Computed values

Compound	Symmetry	System	Method	Remark	Result
amorphous 1:1:4 indium-gallium-zinc oxide	-	Zn atom (bonded to 4 O; 3.63 Å from the defect) at an O vacancy holding one H (charge -1; as H on metal; the missing O was bonded to 4 Zn; nearest metals Zn at 1.1 Å, Zn at 1.6 Å, Zn at 2.2 Å, Zn at 3.2 Å and Zn at 3.3 Å)	DFT-r2SCAN	not checked against measurements; a learned potential made the glass; metals trap two of the electrons, and in HSE06 such forms are almost never as stable as charge +1; includes a lasting rearrangement of the glass; without the cell's charged background, about 0.2 eV higher per unit of positive charge; with the core hole its sign may differ	ΔE<sub>B</sub>(Zn 1s, initial state) with respect to the pristine-film Zn average -0.25 eV; Zn 1s binding energy shift in the initial-state approximation, relative to the same atom without the defect -0.13 eV
Ni(EtCp)2 adsorbed on Al/Ni-terminated NiAl(110) precovered with 12.2 Al per nm²	-	A = 1.64 nm²	RPBE//rev-vdW-DF2	the same calculation in rev-vdW-DF2 missed its lab check on clean surfaces; it binds differently on the clean surface	shift in adsorption energy vs. the clean surface (positive if weaker) -0.27 eV
clean (100) surface of TiN	-	reaction Hf(NMe2)4 → C8H23HfN4* + H* (by C-H scission, on the surface's metal atoms; Hf(NMe2)4 = tetrakis(dimethylamido)hafnium), supercell area 1.16 nm², p<sub>gas</sub> = 10 Pa	transition-state theory on optB88-vdW//r²SCAN+rVV10	r2SCAN+rVV10 missed its lab check on sticking probabilities; assumes that the H is carried off; crowded by its periodic images	log10 of the net rate per site in s⁻¹ at 150 °C, for this reaction in the absence of competing ones 1.7; log10 of the net rate per site in s⁻¹ at 250 °C, for this reaction in the absence of competing ones 3.6; log10 of the net rate per site in s⁻¹ at 350 °C, for this reaction in the absence of competing ones 4.0; log10 of the net rate per site in s⁻¹ at 450 °C, for this reaction in the absence of competing ones 4.0
wurtzite AlN with Mg on 18.8% of the cation sites and compensating vacancies on 6.25% of the N sites	-	zero stress, single Al<sub>39</sub>Mg<sub>9</sub>N<sub>45</sub> SQS, monodomain state	DFT-HSE06	not checked against measurements	stiffness coefficient C11 310 GPa; stiffness coefficient C12 122 GPa; stiffness coefficient C13 102 GPa; stiffness coefficient C33 246 GPa; stiffness coefficient C44 95 GPa
one Ru atom on suspended single-layer 1H-WS<sub>2</sub> with a pair of neighbouring V_S in the upper face	-	TS for passing through the sheet	r²SCAN+rVV10	-	z (mid-plane of the sheet = 0) 0.47 angstrom; Bader charge on the Ru atom -0.07 e; Hirshfeld magnetic moment of Ru 0.00 μB; total spin magnetic moment 0 μB; minimum Ru–S separation 2.33 angstrom; minimum Ru–W separation 2.38 angstrom
gas-phase dissociation GaH2(NEtMe)⁻ → GaH2 + NEtMe⁻	-	-	ωB97M-V//ωB97X-D3(BJ)	not checked against measurements; the ion is at best metastable	ΔE of dissociation at 0 K 2.76 eV
amorphous SiO<sub>2</sub> with 4.1 OH/nm²	-	reaction O-H* + Hf(MeCp)2Me2 → O-Hf(MeCp)2Me* + CH4 (Hf(MeCp)2Me2 = dimethylbis(methylcyclopentadienyl)hafnium) at a full inhibitor layer of bis(dimethylamino)dimethylsilane (bound by SiMe2(NMe2)2 + H* → SiC4H12N* + C2H7N; 2.1 per nm²), less one molecule per cell,, supercell area 1.45 nm², p<sub>gas</sub> = 10 Pa	transition-state theory on optB88-vdW//r²SCAN+rVV10	not checked against measurements; one patch of a glass that a learned potential made; the reference layer relaxed to a lower form; the slab has a lower form; with estimated vibrations	Arrhenius activation energy at 250 °C, relative to the adsorbed state 0.87 eV; log10 of the surface reaction rate constant relative to the adsorbed state, k in s⁻¹, T = 250 °C 3.5; log10 of the backward rate constant (s⁻¹) at 250 °C -9.1; log10 of the reaction probability at 250 °C -4.1
Al(CH<sub>3</sub>) on Al/Sc-terminated Al<sub>3</sub>Sc(111)	-	-	rev-vdW-DF2	-	net atoms-in-molecules (AIM) charge of the adsorbate 0.42 e; work function change upon adsorption at one adsorbate per 1.16 nm² -0.12 eV; upper end of the adsorbate's harmonic vibrational spectrum 3024 1/cm
triply charged cation [Co(NH<sub>3</sub>)<sub>5</sub>(H<sub>2</sub>O)]³⁺ in water	-	octahedrally coordinated, singlet spin state	ωB97M-V/SMD//B3LYP-D4 with no outer waters	-	net atomic charge of cobalt from intrinsic atomic orbitals 1.34 e; mean IAO partial charge per coordinated ammonia molecule 0.30 e; q<sub>IAO</sub>(H2O ligand) 0.18 e; intrinsic atomic orbital (IAO) charge of the most positive hydrogen 0.448 e
second transition state in the aqueous oxidation of the Ge-Si bond of Ge(SiH3)2F-SiH3 (a cluster model of SiGe) by peracetic acid	-	3 further explicit waters, etchant at 1 mol/L, multistep oxidation; at this point: Ge-O forms, Ge-Si breaks, O-O breaks and H transfer	ωB97M-V/SMD//B3LYP-D4	-	Wiberg bond order (WBO) of the germanium–silicon bond to the leaving group 0.73; central Ge atomic charge (IAO) 0.26 e; IAO partial charge of the leaving silicon atom 0.70 e; Wiberg bond index of the forming Ge–O bond 0.13
RbAgF<sub>3</sub>	No. 140	r2SCAN-optimized geometry	PBEsol + Boltzmann transport with a constant relaxation time	the same calculation in r2SCAN missed its lab check on Hall coefficients for a constant mean free path; the mean Hall coefficient's sign depends on the scattering that is assumed	ordinary low-field Hall coefficient R<sub>H</sub> for B ∥ a at 295 K (negative for electrons) 2.27 ×10⁻¹⁰ m³/C; low-field ordinary R<sub>H</sub> (295 K, H ∥ c) 7.92 ×10⁻¹⁰ m³/C; orientationally averaged weak-field ordinary Hall coefficient at 295 K 4.16 ×10⁻¹⁰ m³/C
gas-phase dissociation TiCp2Me2 → TiCpMe2 + Cp	-	-	B2GP-PLYP-D3(BJ)//ωB97X-D3(BJ)	not checked against measurements	BDE(0 K) 3.61 eV